Calculated properties

Nb-site Fe (7-fold site) in Nb$_{5}$Se$_{4}$ (No. 87) (on 1 of 15 sublattice sites) was studied in DFT-PBEsol, where its density of states within about 0.4 eV of the Fermi level equals 0.553 states/eV per atom, its spin polarisation near the Fermi level equals -12.23 %, its net spin moment of the cell equals 2.76 μB and its largest spin moment on one atom equals 2.504 μB.
Within BEEF-vdW, Te-site As in Mg$_{3}$Se$_{2}$Te (No. 9) (on 1 of 8 sublattice sites) is found to have a net spin moment of the cell of 1 μB and a largest spin moment on one atom of 0.287 μB.